AlN, Ti_Al-Mg_Al, charge -1, spin 1/2, about Cs symmetry, nucleus: Al with 4 N at 1.84 to 1.90 Å, 3.12 Å from the atom with the most spin, mean of 2 alike by HSE06 hybrid DFT (remark: the isotropic part lacks core polarization) => a_iso(²⁷Al) 7.30 MHz, axial part b of the aluminum-27 hyperfine interaction (A∥ = A_iso + 2b) 0.91 MHz
alpha-Al₂O₃, C_O-C_Al, charge 0, spin 1/2, about C1 symmetry, nucleus: Al with 5 O at 1.83 to 1.98 Å and 1 C at 2.23 Å, 2.23 Å from the atom with the most spin by HSE06 hybrid DFT (remark: the isotropic part lacks core polarization) => a_iso(²⁷Al) 20.0 MHz, axial part b of the aluminum-27 hyperfine interaction (A∥ = A_iso + 2b) 4.76 MHz